With DFT (PBE), we obtain for Sn2ZrHfO6 in R3m (remark: doubtful: it includes the strain energy of another functional's geometry) a ΔEf of -2.52 eV/atom. Calculations on ZnGeSi2N4 in I-4 with MACE-MPA-0 (machine-learned potential) yield an average volume per atom of 11.6 A^3/atom. With r2SCAN meta-GGA, we obtain for Pd2Si in P63/mmc (on the lattice of Ni2Si) a mean nearest-neighbour (NN) spacing of 2.311 Å and a first-shell ⟨d⟩ at the Pd site of 2.500 Å. Calculations on ZnMg3O4 in Pm-3m, #221 (pressurized to 20 GPa) with DFT (PBEsol) yield a total (electronic + ionic) dielectric constant of 9.4. With DFT (PBEsol), we obtain for cubic perovskite yttrium orthoaluminate an elastic tensor component C44 of 154.3 GPa. Calculations on TiPtAl2 in Fm-3m (+1% uniaxial strain along [110], other dimensions held) with AM05 yield an electronic density of states near the Fermi level (within about 0.2 eV) of 0.858 states/eV per atom, a mean Fermi speed of 2.468 10⁵ m/s, an electron spin polarization in an energy window around EF of 45.44 % and a largest on-site spin moment of 1.270 μB. With DFT-LDA, we obtain for KNaH4N2 in Pm a calculated lowest direct band-gap energy E_dir of 1.912 eV. Calculations on pyrochlore cadmium pyrotantalate with TPSS (remark: doubtful: it includes the strain energy of another functional's geometry) yield a ΔEf of -2.24 eV/atom.